r2SCAN meta-GGA predicts that La2Cu5Al5 (Pmmm) has an elastic stiffness C44 of 51.3 GPa, an elastic stiffness C55 of 78.3 GPa and an elastic stiffness C66 of 73.0 GPa. r²SCAN+U predicts that Ca2FePtO6 (P21/c) has an elastic stiffness C44 of 91.5 GPa, an elastic stiffness C55 of 69.7 GPa, an elastic stiffness C66 of 74.1 GPa, an elastic stiffness C15 of -3.1 GPa, an elastic stiffness C25 of -4.0 GPa and an elastic stiffness C35 of 7.9 GPa. r²SCAN+U predicts that Mn3O10Sr4 (Cmce) has an elastic stiffness C11 of 221 GPa, an elastic stiffness C12 of 74.1 GPa, an elastic stiffness C13 of 63.7 GPa, an elastic stiffness C22 of 235 GPa, an elastic stiffness C23 of 81.3 GPa and an elastic stiffness C33 of 167 GPa. r2SCAN meta-GGA gives CrMnIr6 (P-6m2) an elastic stiffness C11 of 545 GPa, an elastic stiffness C12 of 175 GPa, an elastic stiffness C13 of 164 GPa, an elastic stiffness C33 of 545 GPa and an elastic stiffness C44 of 117 GPa. r2SCAN meta-GGA gives Ag2Cr2S6Si (C2/m) an elastic stiffness C46 of 2.6 GPa. r2SCAN meta-GGA predicts that CuIn8Mg2 (P4/mmm) has an elastic stiffness C11 of 72.5 GPa, an elastic stiffness C12 of 35.2 GPa, an elastic stiffness C13 of 40.8 GPa, an elastic stiffness C33 of 62.0 GPa, an elastic stiffness C44 of 3.0 GPa and an elastic stiffness C66 of 15.2 GPa. r2SCAN meta-GGA gives AlInMg3 (Pnma) an elastic stiffness C44 of 25.6 GPa, an elastic stiffness C55 of 29.9 GPa and an elastic stiffness C66 of 27.8 GPa. r2SCAN meta-GGA gives CaY2ScSe4 (P2/m) an elastic stiffness C11 of 131 GPa, an elastic stiffness C12 of 38.4 GPa, an elastic stiffness C13 of 56.1 GPa, an elastic stiffness C22 of 128 GPa, an elastic stiffness C23 of 58.4 GPa and an elastic stiffness C33 of 110 GPa. r2SCAN meta-GGA gives Pt3IrO8 (P63mc) an elastic stiffness C11 of 279 GPa, an elastic stiffness C12 of 131 GPa, an elastic stiffness C13 of 103 GPa, an elastic stiffness C33 of 165 GPa and an elastic stiffness C44 of 57.8 GPa. r2SCAN meta-GGA gives AgGaInZr (Pmmm) an elastic stiffness C11 of 168 GPa, an elastic stiffness C12 of 80.8 GPa, an elastic stiffness C13 of 70.5 GPa, an elastic stiffness C22 of 160 GPa, an elastic stiffness C23 of 75.6 GPa and an elastic stiffness C33 of 156 GPa. r²SCAN+rVV10 predicts that Bi2Cl7Tl (P-1) has an elastic stiffness C11 of 26.5 GPa, an elastic stiffness C12 of 15.9 GPa, an elastic stiffness C13 of 12.2 GPa, an elastic stiffness C22 of 39.4 GPa, an elastic stiffness C23 of 14.7 GPa and an elastic stiffness C33 of 36.8 GPa. r²SCAN+rVV10 predicts that AlSb2Te2BrCl4 (C2/c) has an elastic stiffness C44 of 21.5 GPa, an elastic stiffness C55 of 10.7 GPa, an elastic stiffness C66 of 10.0 GPa, an elastic stiffness C15 of 6.8 GPa, an elastic stiffness C25 of -1.3 GPa and an elastic stiffness C35 of -2.7 GPa. r²SCAN+rVV10 predicts that ZnGa2Te2Se2 (C2) has an elastic stiffness C46 of 0.1 GPa. r²SCAN+U predicts that CaLaCoO4 (I4mm) has an elastic stiffness C11 of 342 GPa, an elastic stiffness C12 of 63.6 GPa, an elastic stiffness C13 of 105 GPa, an elastic stiffness C33 of 301 GPa, an elastic stiffness C44 of 86.6 GPa and an elastic stiffness C66 of 79.8 GPa. r²SCAN+rVV10 predicts that C6H6CuN2O4 (C2/c) has an elastic stiffness C11 of 65.8 GPa, an elastic stiffness C12 of 38.6 GPa, an elastic stiffness C13 of 13.4 GPa, an elastic stiffness C22 of 52.7 GPa, an elastic stiffness C23 of 24.6 GPa and an elastic stiffness C33 of 47.6 GPa. r²SCAN+rVV10 gives Br6CeNa2 (R-3) an elastic stiffness C11 of 27.2 GPa, an elastic stiffness C12 of 9.2 GPa, an elastic stiffness C13 of 7.1 GPa, an elastic stiffness C33 of 19.2 GPa, an elastic stiffness C44 of 5.4 GPa and an elastic stiffness C14 of 0.0 GPa. r2SCAN meta-GGA gives CuGe2Nd2O8 (Cm) an elastic stiffness C44 of 55.8 GPa, an elastic stiffness C55 of 52.2 GPa, an elastic stiffness C66 of 31.2 GPa, an elastic stiffness C15 of -17.0 GPa, an elastic stiffness C25 of -2.8 GPa and an elastic stiffness C35 of -34.6 GPa. r2SCAN meta-GGA gives K2S2O7 (potassium pyrosulfate) (C2/c) an elastic stiffness C11 of 51.6 GPa, an elastic stiffness C12 of 15.2 GPa, an elastic stiffness C13 of 13.2 GPa, an elastic stiffness C22 of 56.0 GPa, an elastic stiffness C23 of 16.0 GPa and an elastic stiffness C33 of 57.7 GPa. r2SCAN meta-GGA predicts that SrAg2SnSi (I4mm) has an elastic stiffness C11 of 116 GPa, an elastic stiffness C12 of 26.2 GPa, an elastic stiffness C13 of 52.2 GPa, an elastic stiffness C33 of 108 GPa, an elastic stiffness C44 of 36.7 GPa and an elastic stiffness C66 of 26.1 GPa. r2SCAN meta-GGA gives PtSc6Se5 (C2/m) an elastic stiffness C11 of 134 GPa, an elastic stiffness C12 of 35.7 GPa, an elastic stiffness C13 of 42.4 GPa, an elastic stiffness C22 of 137 GPa, an elastic stiffness C23 of 44.0 GPa and an elastic stiffness C33 of 121 GPa. r2SCAN meta-GGA predicts that Ga2IrSc4Zn (R-3m) has an elastic stiffness C11 of 185 GPa, an elastic stiffness C12 of 66.6 GPa, an elastic stiffness C13 of 47.5 GPa, an elastic stiffness C33 of 215 GPa, an elastic stiffness C44 of 43.3 GPa and an elastic stiffness C14 of -23.5 GPa. r2SCAN meta-GGA predicts that LaPt2Zr2 (I4/mmm) has an elastic stiffness C11 of 188 GPa, an elastic stiffness C12 of 84.8 GPa, an elastic stiffness C13 of 92.4 GPa, an elastic stiffness C33 of 146 GPa, an elastic stiffness C44 of 30.6 GPa and an elastic stiffness C66 of 51.4 GPa. r²SCAN+rVV10 predicts that Cl4H4InN (I41/a) has an elastic stiffness C16 of -3.7 GPa. r²SCAN+U gives Ba2FeO6Sb (Fm-3m) an elastic stiffness C11 of 248 GPa, an elastic stiffness C12 of 112 GPa and an elastic stiffness C44 of 115 GPa.